Q: What does r2SCAN+rVV10 give for a rutile TiO2 supercell (16 formula units) containing 1 interstitial H plus 1 In substituting for Ti (lowest arrangement found, stress-free, space group P1) (remark: not checked against measurements; the rutile cell can't hold a distortion that may lower it)?
A: The mean bond length of Ti is 1.951 Å, the shortest bond of Ti is 1.845 Å, the effective coordination number of Ti is 5.8, the largest displacement of Ti from its ideal site is 0.21 Å, the mean bond length of In is 2.118 Å and the shortest bond of In is 2.107 Å.

Task: estimate the DFT-PBEsol result for a monolayer of Ga2S2Se adopting the α-In2Se3 structure, layer sequence S–Ga–Se–Ga–S from top to bottom (in a form with sixfold metals and the middle anion centred (AbCaB), on its own relaxed lattice) (remark: not checked against measurements).
Answer: energy relative to the polar form 175.90 meV per 5-atom cell

Q: What does r2SCAN+rVV10 give for the reaction H2O → OH* + H* (dissociative adsorption) on pristine InAs(110) surface (1.57 nm² cell)?
A: The Bader charge of the reacting In atom at the transition state is 1.05 e, the Bader charge of the reacting As atom at the transition state is -0.52 e, the Bader charge of the reacting O atom at the transition state is -1.17 e and the Bader charge of the reacting H atom at the transition state is 0.06 e.

Task: estimate the RPBE//r2SCAN+rVV10 result for the ligand transfer F* + Si(CH3)3(NMe2) → NMe2* + SiF(CH3)3, which hands NMe2 to a top In atom (originally bonded to 6 F) on InF3(01-12) (1.17 nm² cell) (remark: not checked against measurements).
Answer: adsorption energy before reaction (negative if bound) 0.48 eV, reaction energy (from the separated reactants to the separated products) -0.39 eV and reaction energy (from the separated reactants to the adsorbed products, before desorption) 0.29 eV

Q: What does harmonic transition-state theory on RPBE//rev-vdW-DF2 give for the reaction SiH3N(CH3)2* → N(CH3)2* + SiH3* on Si-terminated TaSi2(10-12) precovered with 7.9 CH3O per nm² (1.53 nm² cell) (remark: the layer has a lower arrangement that the search missed; the surface itself rearranges; counts from the reactant's rearranged layer; the top may be too high, as its layer is in a higher form than the reactant's; the search may have missed a lower arrangement of the layer; may include a further rebuilding of the surface; only an estimate, as no saddle converged; may be too fast, as any rise to the separated fragments isn't counted)?
A: The log10 of the reaction probability per collision from the gas (300 °C, if the layer doesn't block it) is -34.5.

Q: What does r2SCAN+rVV10//rev-vdW-DF2 give for the reaction Sc(cyclo[C(CH2)CHCHCHCH])(MeCp)* → Sc(MeCp)* + cyclo[C(CH2)CHCHCHCH]* on Sc/Si-terminated ScSi(010) (axes c < a < b) (remark: this method puts whole depositions too far uphill)?
A: The reaction energy (each species adsorbed separately) is 0.76 eV.

Q: What does PW6B95-D3(BJ)//ωB97X-D3(BJ) give for the gas-phase ligand exchange Rh(EtCp)(cod) + Al(CH3)3 → Rh(CH3)(cod) + Al(EtCp)(CH3)2 (cod: 1,5-cyclooctadiene) (remark: not checked against measurements)?
A: The transition-state enthalpy at 298 K (relative to the separated reactants, singlet path, step 1 of 2) is 60.8 kJ/mol.

Q: What does r2SCAN+rVV10//rev-vdW-DF2 give for MoI4(g) + 4 BH3(g) → Mo(s) + 4 BH2I(g) + 2 H2(g) (remark: this method missed its lab check, putting depositions too far uphill)?
A: The electronic reaction energy is -1.44 eV, the reaction free energy with each gas at 1 bar (200 °C) is -2.10 eV, the reaction free energy with each gas at 1 bar (300 °C) is -2.22 eV and the reaction free energy with each gas at 1 bar (400 °C) is -2.33 eV.

Q: What does optB88-vdW//rev-vdW-DF2 give for WO(C2H5)Cl3* + H* → WOCl3* + C2H6* on W(110) (remark: this method puts whole depositions too far uphill)?
A: The reaction energy (each species adsorbed separately) is -0.38 eV.

Q: What does PBEsol ΔSCF on HSE06 geometries give for a Si atom (bonded to 4 O at 1.62 to 1.63 Å; 1.8 Å from the defect's centre; 4.2 Å into the amorphous Si4O5N2 from the interface) at an N vacancy (charge 0; spin moment 1 μB; 3.0 Å into the amorphous Si4O5N2 from the interface) in a stack of Si4O5N2 on Si(001) (remark: atoms' shifts narrowly missed their lab check; one small model of the interface; the mean of any spin-split line; atoms move off their sites; the frozen core made Si's shifts 12% too large in test molecules; includes this model's interface dipole)?
A: The core-level Si 2p binding-energy shift (relative to the mean line inside the Si without the defect) is 3.29 eV.

Q: What does r2SCAN ΔSCF on HSE06 geometries give for a Si atom (bonded to 4 Si at 2.33 to 2.37 Å; 3.3 Å from the defect's centre; 7.0 Å into the Si from the interface) at interstitial H (charge +1; 9.0 Å into the Si from the interface) in a stack of SiO2/Si(111) stack (remark: atoms' shifts narrowly missed their lab check; one small model of the interface; the frozen core made Si's shifts 12% too large in test molecules)?
A: The core-level Si 2p binding-energy shift (relative to the mean line inside the Si without the defect) is 0.47 eV.

Task: estimate the rev-vdW-DF2 result for solid Fe(C7H7O)2 (C7H7O has SMILES CC([O-])=C1C=CC=C1) (molecular crystal, space group P21/c, 4 formula units per primitive cell) (remark: this method missed its lab check on differences between like compounds; melting and decomposition are ignored; this method overstates metal-organics' vapor pressures, on average over tenfold; this functional's sublimation energies depend on the pseudopotentials).
Answer: log10 of the vapor pressure in Pa (125 °C) 0.5

Q: What does PBEsol on HSE06 geometries give for the barium–tantalum complex (Ba_Hf–Ta_Hf) in baddeleyite-type hafnia (charge 0, spin 1/2, about C1 symmetry, nucleus: Ta with 7 O at 1.85 to 2.24 Å, part of the defect, 4.68 Å from the atom with the most spin) (remark: transition-metal guests' couplings missed their lab check; this charge is never the stable one; the isotropic part lacks core polarization)?
A: The axial ¹⁸¹Ta hyperfine coupling b (A∥ = a + 2b) is 0.09 MHz.

Q: What does DFT-PBEsol give for substitutional zinc (Zn_Fe) in bcc iron [Im-3m] (remark: the same calculation in RPBE missed its lab check)?
A: The isotropic principal value of the elastic dipole (positive if it expands the crystal) is 1.9 eV.

Task: estimate the DFT-HSE06 result for Mg on Ga's site next to a vacancy of Ga in β-Ga2O3 [C2/m] (on the Ga site with 4 O neighbours at a mean 1.84 Å and the Ga site with 4 O neighbours at a mean 1.84 Å, net spin 2 μB at charge +2 and 1 μB at charge +1) (remark: the same atoms are lower as another defect).
Answer: mass-weighted displacement ΔQ between the charge states (+2/+1) 2.53 amu^½ Å and largest displacement of an atom between the charge states (+2/+1) 0.13 Å

Q: What does PBEsol (partly with r2SCAN force constants) + T-matrix and Boltzmann transport give for a copper-for-gallium substitution (Cu_Ga) in hexagonal gallium(III) nitride (neutral, 2 unpaired electrons, 1e20 defects/cm³) (remark: the same calculation in r2SCAN missed its lab check; leaves out scattering by the defect's spin or reorientation; rough, as its electronic state depends on the k-points; sensitive to a small gap between the defect's levels)?
A: The mean phonon-defect scattering rate (1 THz) is 2.4 ns⁻¹, the mean phonon-defect scattering rate (1.5 THz) is 20 ns⁻¹, the mean phonon-defect scattering rate (2 THz) is 120 ns⁻¹, the mean phonon-defect scattering rate (3 THz) is 83 ns⁻¹, the mean phonon-defect scattering rate (4 THz) is 68 ns⁻¹ and the mean phonon-defect scattering rate (6 THz) is 39 ns⁻¹.

Q: What does RPBE//rev-vdW-DF2 give for the reaction Ir(CH2CHCHCH2)(Cp)* → Ir(CH2CHCCH2)(Cp)* + H* on Ir(111) precovered with 5.6 CO per nm² (1.61 nm² cell) (remark: the barrier may be too low, as DFT didn't follow the whole path; the saddle is mainly another motion than the bond's breaking)?
A: The energy of the transition state less that on the clean surface, both relative to the gas is 0.47 eV.

Task: estimate the ωB97X-D3(BJ) result for the protolytic elimination of HCl from WOClI3 + HI to form WOI4 in the gas phase.
Answer: reaction entropy at 298 K and 1 bar -14.8 J/(mol K) and zero-point contribution to the reaction enthalpy 1.7 kJ/mol

Task: estimate the DFT-r2SCAN result for an O vacancy with one H 2.5 Å away (charge 0; as H on metal; the missing O was bonded to 3 In; the metals nearest to the vacant site are In at 2.1 Å, In at 2.1 Å, In at 2.2 Å, Zn at 2.9 Å and Ga at 3.5 Å) in a-InGaZnO4 obtained at a quenching rate of 3 K ps⁻¹ (remark: not checked against measurements; a learned potential made the glass; it may ionize in a larger cell; this form is never the stable one in HSE06).
Answer: standard deviation of the whole ESR pattern from In, Ga and H hyperfine splittings 159.9 mT, standard deviation of the whole ESR pattern from In, Ga and H hyperfine splittings (without the nucleus that adds most) 108.5 mT and participation ratio of the spin (as a share of a cell of about 170 atoms) 0.092

Task: estimate the B3LYP-D4/C-PCM with no outer waters result for the aqueous [Pt(C3H2O4)2]²⁻ ion (square planar, singlet, ligand bound by 4 carboxyl O; ligand, in any protonation state: malonate).
Answer: bond length from Pt to the ligand's carboxyl O 2.025 Å

Task: estimate the binary-encounter-Bethe (BEB) theory on G0W0 levels//ωB97X-D3(BJ) result for gaseous Fe(CO) (name: carbonyliron) (remark: not checked against measurements; a ground state's spin is unsure).
Answer: total electron-impact ionization cross section at 8 eV 0.371 Å², total electron-impact ionization cross section at 10 eV 0.974 Å², total electron-impact ionization cross section at 12 eV 1.58 Å², total electron-impact ionization cross section at 15 eV 2.38 Å², total electron-impact ionization cross section at 20 eV 3.71 Å² and total electron-impact ionization cross section at 30 eV 5.64 Å²

Q: What does r2SCAN+rVV10 give for the reaction B-N + H2S → B-SH + H-N of one molecule with one B-N bond in trigonally bonded (sp²) a-BN (at one 1.41 Å bond picked for a low transition state, with the attacked B bonded to 3 N, and the leaving N to 3 B at angles of 112° and 123° to the bond) (remark: this method missed its lab check on reaction energies; the glass is a bond-switching model; other bonds change too; the attacked bond doesn't fully break)?
A: The reaction energy (from the free gas and the empty glass, negative if favourable) is 0.12 eV.

Q: What does HSE06 ΔSCF on r2SCAN geometries give for N on O's site next to Si on La's site in hexagonal La2O3 [P-3m1] (charge 0, on the O site with 4 La at 2.37 to 2.45 Å, atom: N with 1 Si at 1.71 Å and 3 La at 2.50 to 2.62 Å, part of the defect) (remark: such values missed their lab check)?
A: The core-level N 1s binding-energy shift (relative to N on O's site at charge -1) is 0.76 eV.

Q: What does DD-PBE0 on HSE06 geometries give for the sulfur–vacancy complex (S_O–V_O) in α-quartz silicon dioxide (charge -1, spin 1/2, about C1 symmetry, nucleus: O with 2 Si at 1.60 to 1.62 Å, 3.17 Å from the atom with the most spin) (remark: a lower, rearranged state exists)?
A: The isotropic ¹⁷O hyperfine coupling a is -19.5 MHz, the axial ¹⁷O hyperfine coupling b (A∥ = a + 2b) is -1.58 MHz, the quadrupole coupling eQVzz/h of ¹⁷O is -5.67 MHz and the net spin on the atom (in its Voronoi cell) is 0.033 electrons.